At the DFT (r2SCAN) level, Nb5Cd [Cmmm] shows a density of electronic states g(E) within roughly 0.2 eV on either side of the Fermi level of 0.899 states/eV per atom, a GH of 53.47 GPa, a polycrystalline Young's modulus (Hill) of 144.2 GPa, a ν_VRH of 0.348, a speed of sound (longitudinal, polycrystalline) of 5.129 km/s and a shear sound speed (polycrystalline) of 2.474 km/s.
According to hybrid DFT (HSE06), ThSi2-type YSi2 [I41/amd] has a density of electronic states g(E) within roughly 0.2 eV on either side of the Fermi level of 0.271 states/eV per atom.
According to DFT-PBEsol, Ba2Pd4As3Sb [P-4m2] has a density of electronic states g(E) within roughly 0.2 eV on either side of the Fermi level of 0.573 states/eV per atom.
At the hybrid DFT (HSE06) level, TaIr2In [P4/mmm] (lattice parameters set to TaCo2In values) shows a density of electronic states g(E) within roughly 0.2 eV on either side of the Fermi level of 0.628 states/eV per atom and an average Fermi velocity of 5.608 10⁵ m/s.